Computed values

Formula & Symmetry & Functional & g(E$_F$) [per eV per atom] \\
\hline
Ba$_2$Sn$_3$Bi$_4$ & P-1 & r2SCAN+rVV10 & 0.48 \\
Tl5CeSe4 & C2/m, monoclinic & r2SCAN+rVV10 & 0.24 \\
ordered CaIr$_2$Ga$_{1.5}$Al$_{0.5}$ & P-4m2 & r²SCAN & 0.33 \\
MnPd$_4$Sb & C2/m & r²SCAN & 0.38 \\
LaPt2Si2 & P21/c & r²SCAN & 0.37 \\
Zn$_2$Ga$_5$Sn & Immm & r²SCAN & 0.35 \\
TlPuO & P4/nmm & r²SCAN & 0.87 \\
Ca$_3$Ni & Cmcm & r2SCAN+rVV10 & 0.53 \\
HfZr2Sn4Sb2 & C2 & r²SCAN & 0.33 \\
Ni$_2$Pt$_3$Zn$_4$ & C2/m & r²SCAN & 0.42 \\
BaSn$_4$Bi & Immm & r²SCAN & 0.52 \\
FePt$_4$ & R-3m & r²SCAN & 0.94 \\
YPtCu & Cmcm & r²SCAN & 0.45 \\
Cu3Zn & I4/mmm & r²SCAN & 0.27 \\
Mg2PtIn8 & P4/mmm & r²SCAN & 0.37 \\
HfMo5 & Cmmm & r²SCAN & 0.55 \\
Sr$_3$Pt$_4$As$_4$ & Pmmm & r²SCAN & 0.41 \\
CoPd$_2$Ag & R-3m & r²SCAN & 0.79 \\
Nb$_5$Pd & Cmmm & r²SCAN & 0.79 \\
WRe$_3$Be$_8$ & P3m1 & r²SCAN & 0.24 \\
ordered Hf$_{1.5}$Zr$_{0.5}$Cu & P4mm & r²SCAN & 0.47 \\
Y$_2$Rh$_4$Ga$_3$Ge & P-4m2 & r²SCAN & 0.51 \\
Ti$_3$Ta & Cmcm & r²SCAN & 1.10 \\
Hf$_3$Zn$_2$Al & P4/mmm & r²SCAN & 0.55 \\
Zr3Pt2 & P4/mbm & r²SCAN & 0.97 \\
Ba$_2$CaPd$_3$Bi$_4$ & P-4m2 & r2SCAN+rVV10 & 0.45 \\
MnRh$_2$Ga$_3$ & P4/mmm & r²SCAN & 0.28 \\
NbAuBi & I4/mmm & r²SCAN & 0.50 \\
La$_5$Rh$_2$Sb & I4/mcm & r²SCAN & 0.72 \\
Fr3Sb & P63/mmc & r2SCAN+rVV10 & 0.071 \\
Mg2In9Sn & P4/mmm & r²SCAN & 0.37 \\
pyrite-type PdN$_2$ & Pa-3 & r²SCAN & 0.038 \\